r2SCAN+rVV10 run on Ni2InSnBi2 [P42/mcm] finished: formation energy from the elements = 0.00 eV atom⁻¹
r2SCAN+SOC run on Y2Al3 [#63] (remark: doubtful: it includes the strain energy of another functional's geometry) finished: formation energy from the elements = -0.52 eV atom⁻¹
DFT (PBEsol) run on ZnHfN2 [#156] finished: formation energy from the elements = -1.06 eV atom⁻¹
WC run on Y2AlCo2Ir [#12] (remark: doubtful: it includes the strain energy of another functional's geometry) finished: formation energy from the elements = -0.54 eV atom⁻¹
hybrid DFT (HSE06) run on MgCo2B2 [I4/mmm] (remark: doubtful: it includes the strain energy of another functional's geometry) finished: formation energy from the elements = -0.07 eV atom⁻¹
hybrid DFT (HSE06) run on Ag3Zn3In [#176] (remark: doubtful: it includes the strain energy of another functional's geometry) finished: formation energy from the elements = -0.05 eV atom⁻¹
DFT (r2SCAN) run on WCoPt2 [#63] finished: formation energy from the elements = -0.15 eV atom⁻¹
HSE06+D3(BJ) run on SnTiNb2S8 [#8], two-dimensional crystal, layer number N = 1 (remark: doubtful: it includes the strain energy of another functional's geometry) finished: formation energy from the elements = -0.97 eV atom⁻¹
DFT (PBEsol) run on Zr2WSi2 [#127] finished: formation energy from the elements = -0.81 eV atom⁻¹
rev-vdW-DF2 run on Zr2AuAl2 [#12] finished: formation energy from the elements = -0.60 eV atom⁻¹
hybrid DFT (HSE06) run on BaAuGa2 [#63] (remark: doubtful: it includes the strain energy of another functional's geometry) finished: formation energy from the elements = -0.55 eV atom⁻¹
DFT (PBEsol) run on LiPdH [#123] finished: formation energy from the elements = -0.44 eV atom⁻¹
MS-PBEl run on Pt5Se2S2 [#7] (remark: doubtful: it includes the strain energy of another functional's geometry) finished: formation energy from the elements = -0.24 eV atom⁻¹
DFT (r2SCAN) run on Nb6WRh [I4/mmm] finished: formation energy from the elements = -0.14 eV atom⁻¹
hybrid DFT (HSE06) run on NiZrGeAs [#129] (remark: doubtful: it includes the strain energy of another functional's geometry) finished: formation energy from the elements = -0.80 eV atom⁻¹
r2SCAN+D3(BJ)-ATM run on InGa4PAs4 [#160] (remark: doubtful: it includes the strain energy of another functional's geometry) finished: formation energy from the elements = -0.41 eV atom⁻¹
vdW-DF2 run on MgLaCuAsP [#8] (remark: doubtful: it includes the strain energy of another functional's geometry) finished: formation energy from the elements = -0.90 eV atom⁻¹
hybrid DFT (HSE06) run on Rh5Pt3 [#123] (remark: doubtful: it includes the strain energy of another functional's geometry) finished: formation energy from the elements = -0.01 eV atom⁻¹
DFT (PBEsol) run on Ti5Ru4Zn [P4/mmm] finished: formation energy from the elements = -0.65 eV atom⁻¹
MACE-MPA-0 (machine-learned potential) run on V4NiPd2 [#65] finished: formation energy from the elements = -0.05 eV atom⁻¹
PET-OMat-S (machine-learned potential) run on PdIrTe3 [#36] finished: formation energy from the elements = -0.31 eV atom⁻¹
PET-MAD-S 1.6 (machine-learned potential) run on La3PdPtGe2 [#15] finished: formation energy from the elements = -1.04 eV atom⁻¹
DFT (PBEsol) run on SrRh2Bi2 [P21/m] finished: formation energy from the elements = -0.43 eV atom⁻¹
r2SCAN+SOC run on NbIr [#51] (remark: doubtful: it includes the strain energy of another functional's geometry) finished: formation energy from the elements = -0.58 eV atom⁻¹